* Ti3AlO (Cmcm, #63), (110) surface, thickness t = 11.6 Å: r2SCAN+D3(BJ) E_vac − E_F 3.49 eV
* YCrO4 (I41/amd), (110) surface, 10.0 Å film: r2SCAN meta-GGA E_vac − E_F 5.23 eV
* Ti4RhAg (P4/mmm), (110) surface, 8.5 Å film: optB88-vdW E_vac − E_F 3.66 eV
* CoNi2Zn (R-3m), (10-10) surface, 5.8 Å film: r2SCAN+rVV10 E_vac − E_F 4.63 eV
* PtGaGe (F-43m, #216), (110) surface, thickness t = 8.4 Å: optB86b-vdW E_vac − E_F 4.89 eV
* ReTe2, (001) film, about 13 Å thick, with Se for the outermost Te: HSE06 hybrid DFT (remark: doubtful: this k-mesh is coarse for a metal) E_vac − E_F 5.13 eV
* Co2Ni (I4/mmm), (110) surface, 8.6 Å film: DFT (PBEsol) E_vac − E_F 4.88 eV
* ScCo2BSi (I4mm, #107), (100) surface, thickness t = 7.2 Å: GAM E_vac − E_F 4.08 eV
* Ca2Mg3Ir (P6_3/mmc, #194), (10-10) surface, thickness t = 5.1 Å: mBEEF E_vac − E_F 2.87 eV
* Pd5Se (C2/m), (010) surface, 10.8 Å film: r2SCAN+D3(BJ) E_vac − E_F 5.02 eV
* RuAsSe (P2_1/c, #14), (001) surface, thickness t = 11.3 Å: HSE06 hybrid DFT (remark: doubtful) E_vac − E_F 4.97 eV
* BaCa2Mg (P4/mmm), (110) surface, 11.1 Å film: r2SCAN meta-GGA E_vac − E_F 2.61 eV
* Fe3Al2Si (P6_3/mmc, #194), (10-10) surface, thickness t = 8.3 Å: r2SCAN meta-GGA E_vac − E_F 4.55 eV
* VMn3Te8, two-dimensional structure: r2SCAN meta-GGA E_vac − E_F 5.01 eV
* TiRuSi (Pnma), (100) surface, 12.1 Å film: DFT (PBEsol) E_vac − E_F 4.69 eV
* Sr5Si4 (C2/m, #12), (010) surface, thickness t = 4.8 Å: DFT (PBEsol) E_vac − E_F 2.38 eV
* SrPtCuAs2 (P4/nmm, #129), (100) surface, thickness t = 6.5 Å: HSE06 hybrid DFT E_vac − E_F 4.21 eV
* CeCoC2 (Cc, #9), (010) surface, thickness t = 10.4 Å: DFT (PBEsol) E_vac − E_F 3.12 eV
* Nb5Te4 (I4/m, #87), (101) surface, thickness t = 3.4 Å: r2SCAN meta-GGA E_vac − E_F 4.35 eV
* ZrTiCu (I4mm, #107), (110) surface, thickness t = 8.6 Å: r2SCAN meta-GGA E_vac − E_F 3.86 eV
* AsP3 (Pm, #6), two-dimensional structure, layer count 4: r2SCAN+D3(BJ) (remark: doubtful) E_vac − E_F 4.22 eV
* La2YRhPd2Sn3 (Amm2, #38), (010) surface, thickness t = 13.1 Å: HSE06 hybrid DFT E_vac − E_F 2.63 eV
* Ni2InGa2 (P-3m1, #164), (10-10) surface, thickness t = 11.0 Å: r2SCAN meta-GGA E_vac − E_F 4.76 eV
* NbReS4 (P-1, #2), two-dimensional structure, layer count 2: DFT-LDA E_vac − E_F 6.00 eV